Q: What does LAK on r2SCAN geometries give for a Ga atom (neighbours O at 1.80, 1.92 and 1.93 Å; H at 1.53 Å; nearest metal Ga at 2.89 Å; 1.53 Å from the defect) at an O vacancy holding two H (charge +2; as one H on metal and a hydroxyl; the missing O was bonded to 2 In and 1 Ga; nearest metals Ga at 1.9 Å, In at 2.3 Å, In at 2.4 Å, In at 3.4 Å and Ga at 3.5 Å) in amorphous In-Ga oxide (In:Ga = 1:2) (remark: such values missed their lab check; a learned potential made the glass; includes a lasting rearrangement of the glass)?
A: The quadrupole coupling C_Q of ⁷¹Ga is 35.0 MHz and the field-gradient asymmetry η is 0.88.

Task: estimate the LAK on r2SCAN geometries result for a Ga atom (bonded to 4 O; 3.81 Å from the defect) at an O vacancy (charge +2; the missing O was bonded to 1 In, 2 Ga and 1 Zn; nearest metals In at 2.4 Å, Ga at 2.5 Å, Zn at 2.7 Å, Ga at 2.8 Å and Zn at 3.2 Å) in amorphous In-Ga-Zn-O (In:Ga:Zn = 1:4:1) (remark: such values missed their lab check; a learned potential made the glass; includes a lasting rearrangement of the glass).
Answer: quadrupole coupling C_Q of ⁷¹Ga 4.6 MHz

Task: estimate the r2SCAN with semicore states result for a Ga atom (bonded to 5 O at 1.86 to 2.05 Å) in amorphous In-Ga-Zn-O (In:Ga:Zn = 3:2:1) (quenched structure 7, no defects) (remark: such values missed their lab check; a learned potential made the glass; the sign means little, as η is near 1).
Answer: quadrupole coupling C_Q of ⁷¹Ga -14.5 MHz

Q: What does DFT-r2SCAN give for a Ga atom (bonded to 4 O; 3.49 Å from the defect) at an O vacancy (charge 0; the missing O was bonded to 3 Zn; nearest metals Zn at 1.6 Å, Zn at 1.7 Å, Zn at 2.1 Å, Zn at 3.0 Å and Zn at 3.0 Å) in amorphous In-Ga-Zn-O (In:Ga:Zn = 1:1:4) (remark: such values missed their lab check; a learned potential made the glass)?
A: The quadrupole coupling C_Q of ⁷¹Ga is -12.0 MHz and the field-gradient asymmetry η is 0.65.

Task: estimate the DFT-r2SCAN result for a Ga atom (bonded to 4 O; 3.93 Å from the defect) at an O vacancy with one H 2.7 Å away (charge -1; as H on metal; the missing O was bonded to 2 In and 1 Zn; the metals nearest to the vacant site are Zn at 1.7 Å, In at 1.7 Å, In at 2.3 Å, Zn at 3.2 Å and In at 3.3 Å) in amorphous InGaZnO4 of low density (5.53 g/cm³) (remark: such values missed their lab check; a learned potential made the glass; metals trap two of the electrons, and in HSE06 such forms are almost never as stable as charge +1).
Answer: quadrupole coupling C_Q of ⁷¹Ga 15.2 MHz and field-gradient asymmetry η 0.86

Task: estimate the DFT-r2SCAN result for a Ga atom (bonded to 4 O; to 5 O without the defect; 2.06 Å from the defect) at an O vacancy (charge +2; the missing O was bonded to 3 Ga; nearest metals Ga at 2.1 Å, Ga at 2.4 Å, Ga at 3.0 Å, Ga at 3.1 Å and Ga at 3.6 Å) in a-InGaO (In:Ga = 1:5) (remark: such values missed their lab check; a learned potential made the glass; includes a lasting rearrangement of the glass).
Answer: quadrupole coupling C_Q of ⁷¹Ga -24.8 MHz and field-gradient asymmetry η 0.85

Task: estimate the HSE06 on r2SCAN geometries result for a Ga atom (bonded to 4 O; 3.95 Å from the defect) at an O vacancy holding one H (charge -1; as H on metal; the missing O was bonded to 1 In, 1 Ga and 1 Zn; nearest metals In at 1.8 Å, Zn at 2.1 Å, Ga at 2.3 Å, In at 3.2 Å and In at 3.3 Å) in amorphous In-Ga-Zn-O (In:Ga:Zn = 2:3:1) (remark: such values missed their lab check; a learned potential made the glass; it may ionize in a larger cell; metals trap two of the electrons, and in HSE06 such forms are almost never as stable as charge +1; includes a lasting rearrangement of the glass).
Answer: quadrupole coupling C_Q of ⁷¹Ga 20.5 MHz

Q: What does DFT-r2SCAN give for a Ga atom (bonded to 5 O; 3.73 Å from the defect) at an O vacancy (charge 0; the missing O was bonded to 3 Ga; nearest metals Ga at 1.6 Å, Ga at 1.7 Å, Ga at 1.8 Å, Ga at 3.2 Å and Ga at 3.4 Å) in amorphous form of Ga2O3 (remark: such values missed their lab check; a learned potential made the glass)?
A: The quadrupole coupling C_Q of ⁷¹Ga is -23.1 MHz and the field-gradient asymmetry η is 0.74.

Task: estimate the LAK on r2SCAN geometries result for a Ga atom (bonded to 4 O; 2.68 Å from the defect) at interstitial H (charge +1; as a hydroxyl; nearest metals Ga at 2.4 Å, Zn at 2.5 Å, Zn at 2.6 Å, Ga at 2.7 Å and Ga at 3.0 Å) in a-GaZnO (Ga:Zn = 2:1) (remark: such values missed their lab check; a learned potential made the glass; includes a lasting rearrangement of the glass).
Answer: quadrupole coupling C_Q of ⁷¹Ga 19.2 MHz

Q: What does r2SCAN with semicore states give for a Ga atom (bonded to 4 O at 1.83 to 1.87 Å) (the higher in coupling of 2 such) in a-GaZnO (Ga:Zn = 1:1) (quenched structure 7, no defects) (remark: such values missed their lab check; a learned potential made the glass)?
A: The quadrupole coupling C_Q of ⁷¹Ga is 19.8 MHz.

Task: estimate the LAK on r2SCAN geometries result for a Ga atom (bonded to 4 O; 2.86 Å from the defect) at interstitial H (charge -1; as H on metal; nearest metals Zn at 1.7 Å, Zn at 1.7 Å, Ga at 2.9 Å, Zn at 3.2 Å and Zn at 3.2 Å) in amorphous Ga-Zn oxide (Ga:Zn = 1:5) (remark: such values missed their lab check; a learned potential made the glass; usually not the lowest form at this charge; the sign means little, as η is near 1).
Answer: quadrupole coupling C_Q of ⁷¹Ga 15.2 MHz

Task: estimate the DFT-r2SCAN result for a Ga atom (bonded to 5 O; 3.80 Å from the defect) at interstitial H (charge -1; as H on metal; nearest metals Ga at 1.5 Å, Ga at 1.7 Å, Ga at 2.9 Å, In at 3.0 Å and In at 3.3 Å) in a-InGaO (In:Ga = 1:1) (remark: such values missed their lab check; a learned potential made the glass; usually not the lowest form at this charge).
Answer: quadrupole coupling C_Q of ⁷¹Ga -15.0 MHz and field-gradient asymmetry η 0.65

Q: What does LAK on r2SCAN geometries give for a Ga atom (bonded to 4 O at 1.84 to 1.93 Å) in amorphous In-Ga-Zn oxide (In:Ga:Zn = 1:2:1) (defect-free, quenched sample 6) (remark: such values missed their lab check; a learned potential made the glass)?
A: The quadrupole coupling C_Q of ⁷¹Ga is 22.9 MHz.

Q: What does DFT-r2SCAN give for a Ga atom (bonded to 4 O; 3.37 Å from the defect) at an O vacancy (charge +2; the missing O was bonded to 3 Ga; nearest metals Ga at 2.0 Å, Ga at 2.1 Å, Ga at 2.7 Å, Ga at 2.7 Å and Zn at 3.2 Å) in a-GaZnO (Ga:Zn = 5:1) (remark: such values missed their lab check; a learned potential made the glass)?
A: The quadrupole coupling C_Q of ⁷¹Ga is 16.7 MHz and the field-gradient asymmetry η is 0.39.

Task: estimate the r2SCAN with semicore states result for a Ga atom (bonded to 4 O at 1.82 to 1.91 Å) in amorphous In-Ga-Zn oxide (In:Ga:Zn = 10:1:1) (defect-free, quenched sample 5) (remark: such values missed their lab check; a learned potential made the glass).
Answer: quadrupole coupling C_Q of ⁷¹Ga 20.3 MHz

Q: What does DFT-r2SCAN give for a Ga atom (bonded to 4 O; 3.96 Å from the defect) at interstitial H (charge +1; as a hydroxyl; nearest metals Zn at 2.3 Å, Ga at 2.3 Å, Zn at 2.8 Å, Ga at 2.9 Å and Ga at 3.0 Å) in amorphous In-Ga-Zn-O (In:Ga:Zn = 1:3:2) (remark: such values missed their lab check; a learned potential made the glass; includes a lasting rearrangement of the glass)?
A: The quadrupole coupling C_Q of ⁷¹Ga is 11.9 MHz and the field-gradient asymmetry η is 0.67.

Q: What does LAK on r2SCAN geometries give for a Ga atom (bonded to 4 O; 3.04 Å from the defect) at an O vacancy (charge +2; the missing O was bonded to 1 Ga and 2 Zn; nearest metals Zn at 2.4 Å, Zn at 2.5 Å, Ga at 3.0 Å, Zn at 3.1 Å and Ga at 3.3 Å) in amorphous In-Ga-Zn oxide (In:Ga:Zn = 1:1:2) (remark: such values missed their lab check; a learned potential made the glass; the sign means little, as η is near 1)?
A: The quadrupole coupling C_Q of ⁷¹Ga is 18.0 MHz.

Task: estimate the HSE06 on r2SCAN geometries result for a Ga atom (bonded to 4 O; 3.39 Å from the defect) at an O vacancy holding two H (charge +2; as one H on metal and a hydroxyl; the missing O was bonded to 1 Ga and 3 Zn; nearest metals Ga at 1.6 Å, Zn at 2.1 Å, Zn at 2.1 Å, Zn at 2.6 Å and In at 3.4 Å) in amorphous In-Ga-Zn-O (In:Ga:Zn = 1:3:6) (remark: such values missed their lab check; a learned potential made the glass).
Answer: quadrupole coupling C_Q of ⁷¹Ga -20.2 MHz

Task: estimate the DFT-r2SCAN result for a Ga atom (bonded to 4 O; to 5 O without the defect; 2.07 Å from the defect) at an O vacancy (charge +2; the missing O was bonded to 1 In, 1 Ga and 2 Zn; nearest metals Ga at 2.1 Å, Zn at 2.4 Å, In at 2.6 Å, Zn at 2.8 Å and In at 3.1 Å) in amorphous In-Ga-Zn-O (In:Ga:Zn = 2:1:2) (remark: such values missed their lab check; a learned potential made the glass; includes a lasting rearrangement of the glass).
Answer: quadrupole coupling C_Q of ⁷¹Ga 25.7 MHz and field-gradient asymmetry η 0.54

Task: estimate the DFT-r2SCAN result for a Ga atom (bonded to 5 O; to 4 O without the defect; 2.38 Å from the defect) at an O vacancy (charge +2; the missing O was bonded to 1 Ga and 2 Zn; nearest metals Zn at 2.0 Å, Ga at 2.4 Å, Zn at 2.7 Å, Zn at 2.8 Å and Ga at 3.3 Å) in amorphous In-Ga-Zn-O (In:Ga:Zn = 2:1:3) (remark: such values missed their lab check; a learned potential made the glass; includes a lasting rearrangement of the glass).
Answer: quadrupole coupling C_Q of ⁷¹Ga -27.7 MHz and field-gradient asymmetry η 0.56

Q: What does DFT-r2SCAN give for a Ga atom (bonded to 4 O; 3.74 Å from the defect) at an O vacancy (charge 0; the missing O was bonded to 1 Ga and 3 Zn; nearest metals Ga at 1.4 Å, Zn at 2.0 Å, Zn at 2.4 Å, Zn at 2.5 Å and Ga at 3.4 Å) in a-GaZnO (Ga:Zn = 1:2) (remark: such values missed their lab check; a learned potential made the glass; includes a lasting rearrangement of the glass)?
A: The quadrupole coupling C_Q of ⁷¹Ga is 16.1 MHz and the field-gradient asymmetry η is 0.20.

Task: estimate the r2SCAN with semicore states result for a Ga atom (bonded to 4 O at 1.82 to 1.87 Å) in amorphous In-Ga-Zn-O (In:Ga:Zn = 3:1:1) (quenched structure 6, no defects) (remark: such values missed their lab check; a learned potential made the glass).
Answer: quadrupole coupling C_Q of ⁷¹Ga 17.5 MHz

Q: What does LAK on r2SCAN geometries give for a Ga atom (bonded to 5 O at 1.83 to 2.29 Å) in amorphous In-Ga oxide (In:Ga = 2:1) (defect-free, quenched sample 5) (remark: such values missed their lab check; a learned potential made the glass)?
A: The quadrupole coupling C_Q of ⁷¹Ga is 15.3 MHz.

Task: estimate the LAK on r2SCAN geometries result for a Ga atom (bonded to 4 O; 2.47 Å from the defect) at an O vacancy holding two H (charge +2; as one H on metal and a hydroxyl; the missing O was bonded to 4 Zn; nearest metals Zn at 1.9 Å, Zn at 1.9 Å, Zn at 2.0 Å, Zn at 2.0 Å and Ga at 3.6 Å) in amorphous In-Ga-Zn-O (In:Ga:Zn = 5:1:6) (remark: such values missed their lab check; a learned potential made the glass).
Answer: quadrupole coupling C_Q of ⁷¹Ga -11.8 MHz